Calculations on BaTaF7 in Pa-3 with r2SCAN meta-GGA yield a vibrational free energy at 50 K of 52 meV atom⁻¹, a vibrational free energy at 100 K of 49 meV atom⁻¹, a vibrational free energy at 200 K of 35 meV atom⁻¹, a vibrational free energy at 298 K of 13 meV atom⁻¹, a vibrational free energy at 600 K of -94 meV atom⁻¹ and a vibrational free energy at 1000 K of -293 meV atom⁻¹. With r2SCAN meta-GGA, we obtain for Na2PtO3 in Fddd a vibrational free energy at 50 K of 63 meV atom⁻¹, a vibrational free energy at 100 K of 62 meV atom⁻¹, a vibrational free energy at 200 K of 54 meV atom⁻¹, a vibrational free energy at 298 K of 38 meV atom⁻¹, a vibrational free energy at 600 K of -47 meV atom⁻¹ and a vibrational free energy at 1000 K of -216 meV atom⁻¹. Calculations on AgZnGaTe3 in Cm with r²SCAN+rVV10 yield a vibrational free energy at 50 K of 21 meV atom⁻¹, a vibrational free energy at 100 K of 13 meV atom⁻¹, a vibrational free energy at 200 K of -15 meV atom⁻¹, a vibrational free energy at 298 K of -55 meV atom⁻¹, a vibrational free energy at 600 K of -221 meV atom⁻¹ and a vibrational free energy at 1000 K of -500 meV atom⁻¹. Calculations on inverse spinel CuGa2O4 in Imma with r2SCAN meta-GGA yield a vibrational free energy at 50 K of 68 meV atom⁻¹, a vibrational free energy at 100 K of 67 meV atom⁻¹, a vibrational free energy at 200 K of 60 meV atom⁻¹, a vibrational free energy at 298 K of 45 meV atom⁻¹, a vibrational free energy at 600 K of -35 meV atom⁻¹ and a vibrational free energy at 1000 K of -197 meV atom⁻¹. Calculations on Na3DyCl6 in P2_1/c with r²SCAN+rVV10 yield a vibrational free energy at 50 K of 26 meV atom⁻¹, a vibrational free energy at 100 K of 20 meV atom⁻¹, a vibrational free energy at 200 K of -3 meV atom⁻¹, a vibrational free energy at 298 K of -38 meV atom⁻¹, a vibrational free energy at 600 K of -188 meV atom⁻¹ and a vibrational free energy at 1000 K of -447 meV atom⁻¹. Calculations on K3NpO4(O2) in P2_1/c with r2SCAN meta-GGA yield a vibrational free energy at 50 K of 51 meV atom⁻¹, a vibrational free energy at 100 K of 48 meV atom⁻¹, a vibrational free energy at 200 K of 32 meV atom⁻¹, a vibrational free energy at 298 K of 8 meV atom⁻¹, a vibrational free energy at 600 K of -105 meV atom⁻¹ and a vibrational free energy at 1000 K of -312 meV atom⁻¹. With r²SCAN+rVV10, we obtain for CsGd2Ag3Te5 in Cmcm a vibrational free energy at 50 K of 15 meV atom⁻¹, a vibrational free energy at 100 K of 6 meV atom⁻¹, a vibrational free energy at 200 K of -27 meV atom⁻¹, a vibrational free energy at 298 K of -72 meV atom⁻¹, a vibrational free energy at 600 K of -255 meV atom⁻¹ and a vibrational free energy at 1000 K of -558 meV atom⁻¹. Calculations on BaPr2MnS5 in I4/mcm with r2SCAN meta-GGA yield a vibrational free energy at 50 K of 30 meV atom⁻¹, a vibrational free energy at 100 K of 26 meV atom⁻¹, a vibrational free energy at 200 K of 5 meV atom⁻¹, a vibrational free energy at 298 K of -26 meV atom⁻¹, a vibrational free energy at 600 K of -165 meV atom⁻¹ and a vibrational free energy at 1000 K of -409 meV atom⁻¹.